Computed values

intermetallic Ru<sub>5</sub>Co (#155) was studied in HSE12s, where its computed energy gap equals 0.00 eV. intermetallic Sc<sub>6</sub>Ru<sub>5</sub> (#71) was studied in r2SCAN meta-GGA, where its computed energy gap equals 0.00 eV. Within DFT (PBEsol), Hg<sub>2</sub>Zn<sub>2</sub>MgS<sub>3</sub>Se<sub>2</sub> (#5) is found to have a computed energy gap of 0.72 eV. the lead selenide PbSe (#71) was studied in HSE06 hybrid DFT, where its computed energy gap equals 0.79 eV. In the lab, PbSe (Fm-3m) shows a band gap of 0.27 eV (approximate).